Al3CuNi2 (Cmmm, no. 65) (5 GPa) was studied in r²SCAN, where its maximum first-shell bond length around aluminum equals 2.886 angstrom and its ΔV/V equals -2.831 %. Within r²SCAN, Al2CFe2La2 (C2/m, no. 12) (biaxially strained by +1.6% in the (001) plane) is found to have a maximum first-shell bond length around aluminum of 2.412 angstrom and a strain along the (001) plane normal of -0.847 %. Al4InN5 (Imm2, no. 44) was studied in r²SCAN, where its maximum first-shell bond length around aluminum equals 1.921 angstrom. In4AlN5 (Imm2) (-1.2% uniaxial strain along [010]) was studied in r²SCAN, where its maximum first-shell bond length around aluminum equals 1.980 angstrom and its strain averaged over the two transverse directions equals 0.383 %. Within GGA-PBEsol, AlAs3NSb3 (Cm, no. 8) (biaxially strained by +3% in the (001) plane) is found to have a maximum first-shell bond length around aluminum of 1.855 angstrom and a strain along the (001) plane normal of -2.244 %. Within r²SCAN, AlGa2NAs2 (Imm2) (+2.25% uniaxial strain along [100]) is found to have a maximum first-shell bond length around aluminum of 2.046 angstrom and a strain averaged over the two transverse directions of -0.605 %. Al2GaInP4 (Amm2, no. 38) (biaxially strained by -0.5% in the (001) plane) was studied in r²SCAN, where its maximum first-shell bond length around aluminum equals 2.409 angstrom and its strain along the (001) plane normal equals 0.492 %. AlPS3Se (P1, no. 1) (biaxially strained by +0.8% in the (001) plane) was studied in r²SCAN, where its maximum first-shell bond length around aluminum equals 2.399 angstrom and its strain along the (001) plane normal equals -0.890 %. AlLaTe2 (Pm, no. 6) (-1.2% [001] uniaxial strain) was studied in HSE06, where its maximum first-shell bond length around aluminum equals 2.829 angstrom and its strain averaged over the two transverse directions equals 0.304 %. Al2As3Ga (Imm2, no. 44) (2 GPa) was studied in r²SCAN, where its maximum first-shell bond length around aluminum equals 2.437 angstrom and its ΔV/V equals -2.489 %. Al2GaN4Sc (Cmmm, no. 65) (-0.75% [100] uniaxial strain) was studied in HSE06, where its maximum first-shell bond length around aluminum equals 2.108 angstrom and its strain averaged over the two transverse directions equals 0.164 %. AlGaO2S2Zn (C2, no. 5) (biaxially strained by +2% in the (001) plane) was studied in HSE06, where its maximum first-shell bond length around aluminum equals 1.784 angstrom and its strain along the (001) plane normal equals -1.079 %. Within r2SCAN+D3(BJ), Ga2AlTe3 (C2/m) (-2.4% uniaxial strain along [010]) is found to have a maximum first-shell bond length around aluminum of 2.644 angstrom and a strain averaged over the two transverse directions of 0.647 %. Within r²SCAN, AlBNP (Pmm2, no. 25) (biaxially strained by -1% in the (010) plane) is found to have a maximum first-shell bond length around aluminum of 1.907 angstrom and a strain along the (010) plane normal of 0.880 %. AlCo2NiPtSi (I2_12_12_1, no. 24) (biaxially strained by -1.5% in the (100) plane) was studied in r²SCAN, where its maximum first-shell bond length around aluminum equals 2.427 angstrom and its strain along the (100) plane normal equals 1.551 %. AlGaIn2P4 (Pm, no. 6) (-3% [010] uniaxial strain) was studied in HSE06, where its maximum first-shell bond length around aluminum equals 2.433 angstrom and its strain averaged over the two transverse directions equals 0.748 %. aluminum orthophosphate (AlPO4) (P2_1, no. 4) (biaxially strained by +2.4% in the (001) plane) was studied in HSE06, where its maximum first-shell bond length around aluminum equals 1.736 angstrom and its strain along the (001) plane normal equals -0.616 %. Within r²SCAN, AlHg2KS4 (I222, no. 23) (1.5 GPa) is found to have a maximum first-shell bond length around aluminum of 2.257 angstrom and a ΔV/V of -5.772 %. Al6As5P (C222, no. 21) (biaxially strained by -0.75% in the (001) plane) was studied in r²SCAN, where its maximum first-shell bond length around aluminum equals 2.452 angstrom and its strain along the (001) plane normal equals 0.711 %. Al4Ge3P4Si (Cm, no. 8) (biaxially strained by +1% in the (001) plane) was studied in r²SCAN, where its maximum first-shell bond length around aluminum equals 2.520 angstrom and its strain along the (001) plane normal equals -0.529 %.